Simulation summary

BLYP+D3(BJ) gives Sr4SiGeO8 [F222] a formation energy from the elements of -3.1 eV per atom.
r2SCAN meta-GGA predicts that MnCr$_3$Ta$_2$ [R-3m, #166] (on the lattice of Ta2V3Mn) has an average nearest-neighbor distance of 2.592 angstrom and an average Cr-site bond length (6 nearest neighbors) of 2.491 angstrom.
GGA-PBEsol predicts that Y2CuAu [Fm-3m] has a formation energy from the elements of -0.5 eV per atom.
DFT-LDA predicts that LaYW2N6 [Amm2] has a ΔE$_{mix}$ vs. Cmcm YWN$_3$ and Cmcm LaWN$_3$ of 17.95 meV per atom.
SCAN predicts that RhNa$_2$ [Fm-3m, #225] has a magnetization M of 0.4 Bohr magnetons per atom.
GGA-PBEsol gives ordered NaBeAs$_{0.75}$P$_{0.25}$ [I4mm, #107] a longitudinal sound velocity v$_l$ (polycrystalline) of 5.405 km s⁻¹, a transverse sound velocity v$_t$ of the polycrystalline aggregate of 3.250 km s⁻¹ and a Debye characteristic temperature from elastic data of 418.8 K.
r2SCAN meta-GGA gives Hg$_7$S$_5$SeTe [R3m, #160] (remark: doubtful: it includes the strain energy of another functional's geometry) a formation energy from the elements of 0.0 eV per atom.
r2SCAN meta-GGA predicts that ZnCu$_2$GeTe$_4$ [I-42m, #121] (-4.5% uniaxial strain along [110]) (remark: without LO-TO splitting) has an ω$_{max}$(Γ) of 229 cm-1.